* gas-phase ion-pair formation e⁻ + LaH(OEt)2 → La(OEt)2⁺ + H⁻ + e⁻: r²SCAN-D4//ωB97X-D3(BJ) (remark: not checked against measurements) 0 K thermochemical threshold energy 6.73 eV
* α-quartz SiO2(0001) surface with 9.7 geminal OH groups per nm², etch step (*O)2SiF2 + HF(g) + MeOH(g) → (*O)SiF3 + *OH + CH3OH(g) (HF breaking the Si-O back bond, with MeOH as the proton's relay), lateral cell size: 1.44 nm²: r²SCAN+rVV10 (remark: not checked against measurements; a better way to the gas may need less) E_des of the gaseous product 0.57 eV
* HfO2 (hafnium dioxide) (space group Pca21, no. 29), pair made of F incorporated on the O sublattice and interstitial H, charge -2, at a 3-fold site of O, C1 symmetry, local vibrational mode: the 2nd highest of 3: HSE06 at r²SCAN's lattice vibrational wavenumber in the harmonic approximation using a cell with 96 sites and a single k point 1319 cm-1
* O at an interstitial site in amorphous In-Ga oxide (In:Ga = 1:5 at. ratio), site whose q = 0 relaxed structure is a peroxide, Ga–O distances 1.97 and 2.01 Å to one O and 1.92 and 2.02 Å to its partner, n-type limit with EF at the CBM, ½O2 reservoir: HSE06 (relaxed in HSE06) (remark: a learned potential made the glass; not checked against measurements, and a related check on crystals missed; one site in one model; a lower form of another sort isn't counted) E^f (q = -1) 0.36 eV